First-principles data

Calculations on a substitutional Sr impurity at the Zr site in monoclinic ZrO2 (P2_1/c, no. 14) (spin-polarized, total moment 0 μB at charge state 0 and 1 μB at charge state -1, not the lowest-energy structure but a metastable one at charge state 0) with HSE06 (remark: one charge is never the lowest (negative U); from an extrapolated curve; such values missed their lab check) yield a relaxation energy (charge 0, from the geometry of charge -1) of 2.41 eV and a Huang Rhys factor (charge 0, from the geometry of charge -1) of 42.
Calculations on octafluorocyclobutane adsorbed on fluorinated wurtzite ZnO(10-10), with 11.9 F per nm² (coverage 0.75 per nm², intact) with r2SCAN+rVV10 (remark: the surface is metastable, as it has a lower form) yield a net Bader charge on the adsorbate of -0.02 e and a vacuum level shift on adsorption of -0.11 eV.
With RPBE//r2SCAN+rVV10, we obtain for the reaction N-H* + WF6 → N-WF5* + HF (first ligand exchange) on TiN(111), with a full layer of NH in the places of the next N (0.93 nm² supercell) (remark: r2SCAN+rVV10 missed its lab check on barriers; a higher saddle may lie on the way; a lower path may exist; the path ends above the lowest product, and the step's own rise may be far lower) an overall barrier (largest rise from any state to a later one, desorption included) of 2.31 eV.
With r²SCAN, we obtain for Si (Fd-3m) with Mg on 3.12% of the Si sites (1.5×10²¹ cm⁻³) (periodic array of neutral dopants, at the undoped r2SCAN lattice, no spin-orbit coupling) (remark: not checked against measurements; its carriers are neither clearly free nor bound) a shift of the conduction band edge on doping (aligned at the host's cores) of 0.158 eV, a spectral weight kept by the conduction band edge of 93 % and a share of the conduction band edge on Mg of 1.1 %.
Calculations on an O atom (bonded to 2 Si at 1.60 to 1.63 Å with an angle of 158°; 4.6 Å from the defect's centre; 1.3 Å into the amorphous SiO2 from the interface) at an O vacancy with added F (charge +1; 5.7 Å into the amorphous SiO2 from the interface) in a stack of amorphous InGaZnO4 with an amorphous SiO2 overlayer with HSE06 ΔSCF (remark: atoms' shifts narrowly missed their lab check; one small model of the interface) yield a core-level O 1s binding-energy shift (relative to the same atom without the defect) of 2.37 eV.
With HSE06 on r2SCAN+rVV10 geometries, we obtain for an isolated slab with 6 metal-atom layers built from bulk antipolar Pbca Hf0.5Zr0.5O2 in the (100) orientation (hkl relative to a 10.0 Å × 5.2 Å × 5.1 Å cell, alternating Hf and Zr cation planes, each surface covered with 2 NH3 per 27 Å² cell) (remark: not checked against measurements; the lowest empty level may be a vacuum state; sensitive to the arrangement of H; the k-mesh can miss a band edge) an electron affinity (mean of both faces) of 0.57 eV and a calculated band gap (counting any surface states) of 4.71 eV.
Calculations on CHC overlayer on Ir(100) (supercell area of 1.19 nm²) with rev-vdW-DF2 (remark: the surface itself rearranges; a forced packing, past saturation) yield a work function (10.1 per nm²) of 4.26 eV and a mean Bader charge per adsorbate (10.1 per nm²) of -0.37 e.
With r2SCAN ΔSCF on r2SCAN+rVV10 geometries, we obtain for a C atom (in C8H19N2Si; bonded to N and 3 C; one of 2 alike) of reacted SiH2(NHtBu)2 (split into C8H19N2Si (on N and Si), H (on Si) and 2 × H (on N)) on bare β-Si3N4(0001) (coverage 0.67 per nm²) (remark: its lab check passed, but had no case like this; the surface is metastable, as it has a lower form; other products may be lower) a core-level C 1s binding energy (from the vacuum level of the adsorbate-free surface, calibrated to one measured line) of 291.50 eV.
With r²SCAN, we obtain for an O atom (bonded to 1 In and 2 Ga; to 2 In and 2 Ga without the defect; 3.12 Å from the defect) at an O vacancy (charge +2; the missing O was bonded to 1 In, 1 Ga and 1 Zn; nearest metals Zn at 2.4 Å, Ga at 2.8 Å, In at 2.9 Å, Ga at 3.1 Å and Ga at 3.2 Å) in amorphous indium gallium zinc oxide with an atomic ratio of In:Ga:Zn = 1:2:1 (remark: not checked against measurements; a learned potential made the glass; without the cell's charged background, about 0.2 eV higher per unit of positive charge; with the core hole its sign may differ) an initial-state O 1s binding-energy shift (relative to its element's mean in the defect-free film) of 0.09 eV and an initial-state O 1s binding-energy shift (relative to the same atom without the defect) of -0.11 eV.
With r2SCAN+rVV10, we obtain for one triplet O2 molecule in amorphous Y2Si2O7 network (at one cell's bottleneck, in a ring of 2 Y, 3 Si and 5 O atoms, centred 1.61 Å from the nearest atom of the undisturbed glass, closest contact O to O 2.32 Å) (remark: a learned potential made the glass; bonds of the glass change; the search can miss sites where the gas takes an electron or reacts; a lower path may be missing) a length of the hop over the barrier of 5.2 Å, a largest net move of an atom of the glass in the hop over the barrier of 0.6 Å, a barrier of that single hop from its shallower side (at coarser settings) of 1.65 eV and a barrier of that single hop from its deeper side (at coarser settings) of 2.06 eV.
With HSE06 ΔSCF, we obtain for an O atom (bonded to 2 Si at 1.66 to 1.67 Å with an angle of 164°; 2.7 Å from the defect's centre; 2.8 Å into the amorphous SiO2 from the Si0.75Ge0.25/SiO2 interface at the channel's lower face) at interstitial H (charge +1; 2.8 Å into the amorphous SiO2 from the SiO2/HfO2 interface nearest the channel's lower face) in a stack of HfO2/SiO2/strained-Si0.75Ge0.25(001) stack (Si in-plane lattice parameter) (remark: atoms' shifts narrowly missed their lab check; one small model of the interface; the alloy is an ordered stand-in) a core-level O 1s binding-energy shift (relative to the same atom without the defect) of 0.44 eV.
With HISS, we obtain for interstitial W in zinc-blende GaAs (spin magnetic moments of 3 and 2 μB in charge states +3 and +2, respectively) (remark: such barriers missed their lab check, and real ones can be far lower) a classical capture barrier from the configuration-coordinate curves (hole capture at charge +2) of 0.00 eV and a Marcus capture barrier (hole capture at charge +2) of 0.00 eV.
With harmonic transition-state theory on optB88-vdW//rev-vdW-DF2, we obtain for the reaction Cu(cyclo[CH2CH2CHCHCH2CHCHCH])(hfac)* → Cu(hfac)* + cyclo[CH2CH2CHCHCH2CHCHCH]* on Al/Cu-terminated η2-CuAl(001) (axes b < c < a) (hfac: hexafluoroacetylacetonate) (remark: the same calculation in rev-vdW-DF2 missed its lab check on barriers; close to its periodic image, so may depend on the cell's size; no saddle, and the path may rise further) a log10 of the forward rate constant in s⁻¹ (200 °C) of 10.6, a log10 of the forward rate constant in s⁻¹ (300 °C) of 10.9 and a log10 of the forward rate constant in s⁻¹ (400 °C) of 11.2.
With r²SCAN, we obtain for an O atom (bonded to 2 In, 1 Ga and 1 Zn; 2.99 Å from the defect) at an O vacancy holding one H (charge +1; as H on metal; the missing O was bonded to 1 In, 1 Ga and 1 Zn; nearest metals Ga at 1.8 Å, In at 2.1 Å, Zn at 2.3 Å, Ga at 3.1 Å and In at 3.7 Å) in amorphous In-Ga-Zn oxide (In:Ga:Zn = 3:2:1) (remark: such values missed their lab check; a learned potential made the glass) a quadrupole coupling C_Q of ¹⁷O of -2.51 MHz and a field-gradient asymmetry η of 0.57.
With HSE06, we obtain for a substitutional Pt impurity at the Ti site in rutile TiO2 (P4_2/mnm, no. 136) (charge +2, spin 1, about C1 symmetry, nucleus: O with 1 Pt at 1.91 Å and 2 Ti at 2.14 to 2.16 Å, with the most spin, mean of 2 alike) a principal ¹⁷O hyperfine value (smallest in size) of 23.3 MHz, a principal ¹⁷O hyperfine value (middle in size) of 25.3 MHz, a principal ¹⁷O hyperfine value (largest in size) of -120 MHz and a core-polarization part of the isotropic ¹⁷O hyperfine coupling of 42.1 MHz.
Calculations on a free-standing (110) film of 6 cation layers cut from rutile (P42/mnm) SnO2 (2×1 cell, bare, doped with 2 In for Sn and 1 O vacancy per 43 Å² cell, dopants in the outermost cation layer) with r2SCAN+rVV10 (remark: not checked against measurements) yield a solution energy (taking up bixbyite In2O3 and giving off rutile SnO2) of 0.027 eV per In and a change on doping in the vacuum-level step (face near the dopants minus far face) of -0.83 eV.
Calculations on a substitutional Cu impurity at the Mg site in cubic MgO (Fm-3m, no. 225) (neutral charge state, 1 unpaired electron, defect concentration 1 × 10²⁰ cm⁻³, T = 300 K, RTA) with r2SCAN + T-matrix and Boltzmann transport (remark: this method missed its lab check; leaves out scattering by the defect's spin or reorientation) yield a phonon frequency (below which 50% of the heat is carried) of 6.7 THz and a phonon mean free path (below which 50% of the heat is carried) of 26 nm.
With r2SCAN + a Boltzmann size-effect model, we obtain for Pd2In (Pnma) (averaged over orientations, single crystal with fully diffuse surfaces) (remark: not checked against measurements; its bulk resistivity comes from a calculation that missed its lab check) a square-wire resistivity at 295 K (5 nm wide) of 44.8 μΩ cm, a square-wire resistivity at 295 K (10 nm wide) of 29.2 μΩ cm, a square-wire resistivity at 295 K (20 nm wide) of 21.1 μΩ cm and a square-wire resistivity at 295 K (50 nm wide) of 16.3 μΩ cm.
Calculations on Mn on Ga's site in GaAl3P4 (P-43m) (an ordered alloy) with r2SCAN with HSE06 band edges (remark: this method missed its lab check on levels) yield a zero phonon line (electron capture at charge 0) of 1.55 eV, a relaxation energy (electron capture at charge 0) of 0.26 eV, a mean phonon energy (electron capture at charge 0) of 39 meV, a lower bound on the Huang Rhys factor (electron capture at charge 0) of 6.6, a classical barrier to nonradiative capture (electron capture at charge 0) of 1.62 eV and an emission width at 300 K (electron capture at charge 0) of 0.30 eV.
With HSE06-D3(BJ)//r2SCAN+rVV10 with a ωB97M-V cluster correction, we obtain for the reaction Ga-O-H* + Ti(OMe)4 → Ga-O-Ti(OMe)3* + MeOH (next cycle's ligand exchange; following O-H* + GaMe3 → O-GaMe2* + CH4 and then O-GaMe2* + H2O → O-GaMe(OH)* + CH4 and then O-GaMe(OH)* + H2O → O-Ga(OH)2* + CH4; the grafted Ga is bonded to one O and one OH of the surface) on α-cristobalite SiO2(101) slab with 4.9 single Si–OH groups per square nanometer of surface (cell area 1.63 nm²) (remark: r2SCAN+rVV10 missed its lab check on barriers; other bonds change too; the reference surface relaxed to a lower form; the starting fragment isn't quite the equation's) an activation barrier (from the adsorbed state) of 0.47 eV and an overall barrier (largest rise from any state to a later one, desorption included) of 1.44 eV.
With r²SCAN, we obtain for polar o-phase HfO2 (Pca2_1) doped with Sr on 3.12% of cation sites, with 1.56% of the O sites vacant for charge compensation and a further 1.56% vacant uncompensated (zero external stress, one special quasi-random Hf31SrO62 cell, domain-wall-free switching with interchange of the spacer and polar layers) (remark: not checked against measurements; another path to the same state is lower) a switching barrier of 78.5 meV per formula unit.
Calculations on O2* → 2 O* on Rh(111) with 1.3 nm⁻² of preadsorbed hexafluoroacetylacetonate (1.57 nm² cell, hfac: hexafluoroacetylacetonate) with r2SCAN+rVV10//rev-vdW-DF2 (remark: the same calculation in rev-vdW-DF2 missed its lab check on clean surfaces' barriers; the slab's lower magnetic state isn't used; the clean surface's cell may differ in width) yield an energy of the transition state less that on the clean surface, both relative to the gas of 0.06 eV.
Calculations on F_O in amorphous In-Ga-Zn-O (In:Ga:Zn = 2:1:1) (O site, d(Ga–O) = 1.86, 1.90 Å and d(In–O) = 2.05 Å in the defect-free cell) with DD-PBE0 (remark: a learned potential made the glass; not checked against measurements; one site in one model; includes a lasting rearrangement of the glass) yield a Fermi level, counted upwards from the conduction band minimum, at which the ion takes two electrons and parts into a neutral O vacancy and a distant ion (charge +1) of 0.12 eV.
With DD-PBE0 on HSE06 geometries, we obtain for Mg on B's site in h-BN (P63/mmc) (at the measured lattice, charge +1, spin 1, about C3v symmetry, nucleus: B with 3 N at 1.44 to 1.45 Å, 2.78 Å from the atom with the most spin, mean of 3 alike) an isotropic ¹¹B hyperfine coupling a of -1.07 MHz, an axial ¹¹B hyperfine coupling b (A∥ = a + 2b) of 0.40 MHz, a quadrupole coupling eQVzz/h of ¹¹B of 3.74 MHz and a net spin on the atom (in its Voronoi cell) of 0.001 electrons.
With LDA, we obtain for polar orthorhombic (Pca21) HfO2 with Y on 6.25% of the cation sites and compensating vacancies on 1.56% of the O sites ((001) film at 0% biaxial strain, one quasi-random Hf30Y2O63 cell, lowest unconstrained path found for polarization reversal in 32 formula units) (remark: not checked against measurements; the path passes a structure below both polar states) a switching barrier of 34.1 meV per formula unit.
With HSE06 on r2SCAN geometries, we obtain for an O atom (bonded to 3 In and 1 Ga at 2.01 to 2.24 Å) in amorphous In-Ga oxide (In:Ga = 2:1) (defect-free, quenched sample 4) (remark: such values missed their lab check; a learned potential made the glass) a quadrupole coupling C_Q of ¹⁷O of -2.51 MHz.
Calculations on P42/nmc-phase ZrO2 whose cation sites are 12.5% Al and whose O sites are 3.12% vacant, the vacancies compensating the dopant (epitaxially strained to the (111) plane of the polar phase at 0% biaxial strain, in its own lowest-energy orientation, single Zr28Al4O62 SQS) with GGA-PBEsol (remark: the same calculation in r2SCAN+rVV10 missed its lab check; the polar phase is strongly distorted; the tetragonal cell is distorted, and is tetragonal only on average) yield an energy relative to the polar Pca21 film of -28.4 meV per formula unit.
With HSEsol, we obtain for the Ca–Hf complex (Ca_Ga–Hf_Ga) in monoclinic Ga2O3 (energetically preferred configuration in each charge state) (remark: the supercell may bias an open shell's anisotropy; not checked against measurements) a lowest principal value of the elastic dipole (positive if it expands the crystal) (charge +1, Fermi level at the valence band top) of 16.1 eV, a middle principal value of the elastic dipole (positive if it expands the crystal) (charge +1, Fermi level at the valence band top) of 22.8 eV and a highest principal value of the elastic dipole (positive if it expands the crystal) (charge +1, Fermi level at the valence band top) of 26.4 eV.
With HSE06 ΔSCF on r2SCAN+rVV10 geometries, we obtain for a surface O atom (bonded to Ga and In, and to Sn of the adsorbate; 0.4 Å below the adsorbate-free surface's top heavy atom) beside the adsorbed product of the step O-SnMe(NMe2)2* + H2O → O-SnMe(NMe2)(OH)* + HNMe2 (earlier: SnMe(NMe2)3 binds at O-H and loses NMe2 as HNMe2) on a-InGaZnO4 functionalized with OH at 6.9 groups/nm² (surface coverage 0.86 nm⁻²) (remark: its lab check passed, but had no case like this; one small patch, and a learned potential made the glass; the surface is metastable, as it has a lower form; the product may have lower forms) a core-level O 1s binding energy (from the vacuum level of the adsorbate-free surface, calibrated to one measured line) of 535.06 eV and a core-level O 1s binding-energy shift (relative to the substrate's own line) of 0.52 eV.
With rev-vdW-DF2, we obtain for dissociation of adsorbed O2 into 2 adsorbed O on Ru(10-15) precovered with 1.2 2,4-dimethylpentadienyl per nm² (1.69 nm² cell, dmpd: 2,4-dimethylpentadienyl) a O-O distance in the transition state (breaking bond) of 1.55 Å, a magnitude of the transition state's imaginary frequency (rigid slab) of 424 cm-1, a net Bader charge on the adsorbate in the transition state of -0.93 e and a zero-point correction to the forward barrier of -0.03 eV.
Calculations on SiHCl3 on N(CH3)2-covered, Si-terminated TaSi2(10-12) (N(CH3)2 coverage 3.9 nm⁻²) (supercell area of 1.53 nm²) with optB88-vdW//rev-vdW-DF2 (remark: the same calculation in rev-vdW-DF2 missed its lab check on clean surfaces; an adsorbed state may be short-lived) yield a change in adsorption energy from the clean surface (positive if weaker) of 0.03 eV.
With r2SCAN+rVV10, we obtain for WCl5 adsorbed on fluorinated bixbyite In2O3(111), with 3.4 bridging F per nm² (coverage 0.56 per nm², intact) (remark: partly dissociated, with a bond stretched by over 18%; the gap nearly closes, so it's sensitive to the cell and method; a bond of the surface opens) a deformation energy of the surface of 4.68 eV, a deformation energy of the adsorbate of 2.68 eV, an interaction energy of the deformed adsorbate and surface of -10.55 eV, a nonlocal dispersion term of the adsorption energy of -0.52 eV, a zero-point energy change on adsorption of 0.03 eV and a highest harmonic wavenumber of the adsorbate of 396 cm-1.